Calculated properties

amorphous HfO2 surface with an OH density of 6.7 nm⁻², reaction O-H* + ZnEt2 → O-ZnEt* + C2H6 (ZnEt2 = diethylzinc) at a full inhibitor layer of butanethiol (bound by BuSH + OH* → C4H9S* + H2O; 3.3 per nm²), 10 Pa gas pressure, 1.19 nm² cell by transition-state theory on r²SCAN+rVV10 (remark: not checked against measurements; one patch of a glass that a learned potential made; with estimated vibrations) -> log10 of the site-normalized net reaction rate in s⁻¹ at 150 °C, with competing channels neglected 2.5, log10 of the site-normalized net reaction rate in s⁻¹ at 250 °C, with competing channels neglected 1.8, log10 of the site-normalized net reaction rate in s⁻¹ at 350 °C, with competing channels neglected 1.4
bare W(110), reaction [C4H9S]* + HfCp(NMe2)3 → NMe2* + [C4H9S]Hf(C5H5)(NMe2)2 (HfCp(NMe2)3 = (cyclopentadienyl)tris(dimethylamido)hafnium) at a full inhibitor layer of butanethiol (bound by BuSH → C4H9S* + ½ H2; 6.1 per nm²), less one molecule per cell,, 1.48 nm² cell, gas at 10 Pa by transition-state theory on optB88-vdW//r²SCAN+rVV10 (remark: not checked against measurements; from a constrained structure, not a true saddle; the final products' energy is unknown; the reference layer relaxed to a lower form; with estimated vibrations) -> log10 of the site-normalized net reaction rate in s⁻¹ at 150 °C, with competing channels neglected -94.3, log10 of the site-normalized net reaction rate in s⁻¹ at 250 °C, with competing channels neglected -77.6, log10 of the site-normalized net reaction rate in s⁻¹ at 350 °C, with competing channels neglected -66.3